First-principles data

crystal; symmetry; case; method; result
NiAu₂F₈; P2₁/c; 600 K; r2SCAN+U; "median heat-carrier speed in the most thermally conductive direction 1.3 km s⁻¹; median relaxation time of heat-carrying phonons along the highest-κ direction 3.4 ps"
lanthanum oxide bromide (LaOBr); P4/nmm; p-type carriers; HSE06 + SOC; maximum power factor per unit relaxation time (PF/τ) for Seebeck magnitudes ≥ 100 μV/K at 300 K 12 ×10¹⁰ W/(m K² s)